First-principles data

amorphous indium gallium oxide (In:Ga = 1:1 in atomic ratio) with interstitial chlorine, site with chloride when q = -1, Cl–In bond lengths 2.47 and 2.80 Å, n-type limit with EF at the CBM, vs. 1/2 Cl2 / HSE06 (remark: a learned potential made the glass; not checked against measurements; one site in one model; includes a lasting rearrangement of the glass) / formation energy (charge -1): -0.08 eV
Cu2O(100) with 5.6 bridging OH/nm² (model of native copper oxide), reaction C5H7O2* + H2O → Hacac + OH* at a full inhibitor layer of acetylacetone (enol) (bound by Hacac + OH* → C5H7O2* + H2O; 2.8 per nm²), in-plane cell area 1.43 nm² / r2SCAN+rVV10 (remark: the saddle covers only part of the step; the top comes before the co-reactant splits) / Bader charge of the reacting H atom at the transition state: 0.67 e
a (001) superlattice of rock-salt MgO and CaO, 2 and 2 cation planes in turn, stress-free, space group P4/nmm, pseudocubic axes a ≤ b / LDA (remark: the same calculation in r2SCAN+rVV10 missed its lab check) / soft-mode frequency along a: 141 cm-1 / soft-mode frequency along b: 141 cm-1 / soft-mode frequency along c: 301 cm-1 / soft-mode share of the ionic permittivity along a: 0.87 / soft-mode share of the ionic permittivity along b: 0.87 / soft-mode share of the ionic permittivity along c: 0.27
CH3CH2C(O)CHCCHCHCH on Ru(0001) / rev-vdW-DF2 / net Bader charge on the adsorbate: -1.15 e / work function change on adsorption (one adsorbate per 1.02 nm²): -1.08 eV / highest harmonic wavenumber of the adsorbate: 3044 cm-1
alpha-quartz SiO2 (P3221), vacancy of Si next to interstitial H, charge -2, spin 1/2, about C1 symmetry, nucleus: Si with 4 O at 1.60 to 1.68 Å, 3.86 Å from the atom with the most spin / PBEsol on HSE06 geometries / net spin on the atom (in its Voronoi cell): 0.002 electrons
isolated neutral C–Fe diatomic system, lowest-energy state found, with respect to the isolated atoms / scalar-relativistic r2SCAN (remark: not checked against measurements) / interaction energy (0.35 Å apart): 897.8 eV / interaction energy (0.4 Å apart): 642.5 eV / interaction energy (0.45 Å apart): 467.5 eV / interaction energy (0.5 Å apart): 340.3 eV / interaction energy (0.6 Å apart): 179.2 eV / interaction energy (0.7 Å apart): 93.98 eV
the gas-phase reaction SiPh(OMe)3 + H2O → Si(OH)(OMe)3 + C6H6 / ωB97M-V//PBE0-D3(BJ) (remark: not checked against measurements) / reaction enthalpy at 298 K: -104.1 kJ/mol / Gibbs energy of reaction at 298 K and 1 bar: -106 kJ/mol / Gibbs energy of reaction at 500 K and 1 bar: -109 kJ/mol / Gibbs energy of reaction at 700 K and 1 bar: -112 kJ/mol
reaction Al(CH3)(Cp)* → Al(CH3)* + (Cp)* on Al-terminated θ-CuAl2(001) / harmonic transition-state theory on optB88-vdW//rev-vdW-DF2 (remark: the same calculation in rev-vdW-DF2 missed its lab check on barriers; a bond is so stretched that an adsorbate may be little more than its pieces) / log10 of the forward rate constant in s⁻¹ (200 °C): 12.3 / log10 of the forward rate constant in s⁻¹ (300 °C): 12.3 / log10 of the forward rate constant in s⁻¹ (400 °C): 12.3
amorphous In-Zn mixed oxide with a molar In-to-Zn ratio of 1:3, In atom (bonded to 5 O; 3.60 Å from the defect) at an O vacancy (charge 0; the missing O was bonded to 3 In and 1 Zn; nearest metals In at 2.0 Å, In at 2.0 Å, In at 2.7 Å, Zn at 2.7 Å and Zn at 2.9 Å) / LAK on r2SCAN geometries (remark: such values missed their lab check, which had only other elements; a learned potential made the glass; it may ionize in a larger cell) / quadrupole coupling C_Q of ¹¹⁵In: 245 MHz
[Ru(NH3)4(OH)(H2O)]²⁺(aq), octahedral, spin multiplicity 2 / B3LYP-D4/C-PCM with no outer waters / O-H bond length of the most positive H: 0.972 Å / zero-point energy: 514.3 kJ/mol / coordination number of Ru: 6
hydroxylated α-Al2O3(0001), with 15.3 bridging OH per nm², etch step *Al + *OH + HF(g) → *Al-F + H2O(g) (HF turning OH into H2O), 1.37 nm² cell / RPBE//r2SCAN+rVV10 (remark: not checked against measurements) / adsorption energy before reaction (negative if bound): -0.57 eV / reaction energy (from the separated reactants to the separated products): -0.77 eV / reaction energy (from the separated reactants to the separated products, at the best site found): -0.83 eV / reaction energy (from the separated reactants to the adsorbed products, before desorption): -1.02 eV / desorption energy of the gaseous product: 0.24 eV
In-Ga-Zn oxide (amorphous, 1:3:6 metal atomic ratio), O atom (bonded to 2 Ga and 2 Zn at 1.83 to 2.47 Å), quenched, defect-free, sample ID 4 / LAK on r2SCAN geometries (remark: such values missed their lab check; a learned potential made the glass) / quadrupole coupling C_Q of ¹⁷O: 3.28 MHz
gaseous Hf(NH2)(NMe2)2, name: amidobis(dimethylamido)hafnium / binary-encounter-Bethe (BEB) theory on Hartree-Fock orbitals with an ωB97M-V threshold (remark: not checked against measurements; Hartree-Fock's electronic state may differ from DFT's) / total electron-impact ionization cross section at 50 eV: 21.9 Å² / total electron-impact ionization cross section at 70 eV: 23.1 Å² / total electron-impact ionization cross section at 100 eV: 22.4 Å² / total electron-impact ionization cross section at 200 eV: 17.8 Å² / total electron-impact ionization cross section at 500 eV: 10.4 Å² / total electron-impact ionization cross section at 1000 eV: 6.31 Å²
W (single atom) / free-standing pristine 1L 1T-HfS2 / HSE06+rVV10 on r2SCAN+rVV10 geometries (remark: the same calculation in r2SCAN+rVV10 missed its lab check; may not be converged) / binding energy (at its deepest site, against the free atom, positive if bound): 4.31 eV / energy relative to the free atom (at the transition state for passing through): -1.67 eV
clean TaC(100) surface, recoil ejection of C from the surface, PKA: outermost C with 5 C–Ta bonds to the surface, E_PKA = 9.255 eV, direction: outward normal, cell: 0.79 nm², temperature: 0 K, one trajectory / r2SCAN molecular dynamics / force pulling the C back (at 4.48 fs): 2.70 eV/Å / force pulling the C back (at 9.33 fs): 4.06 eV/Å / force pulling the C back (at 13.99 fs): 4.21 eV/Å / force pulling the C back (at 20.88 fs): 2.44 eV/Å / force pulling the C back (at 29.58 fs): 1.51 eV/Å / force pulling the C back (at 38.38 fs): 1.05 eV/Å
PH3* on Al-terminated RuAl(100) / detailed balance with unit sticking on r2SCAN+rVV10//rev-vdW-DF2 (remark: the same calculation in rev-vdW-DF2 missed its lab check on binding energies) / log10 of the desorption rate constant in s⁻¹ (200 °C): 8.3 / log10 of the desorption rate constant in s⁻¹ (300 °C): 9.8 / log10 of the desorption rate constant in s⁻¹ (400 °C): 10.8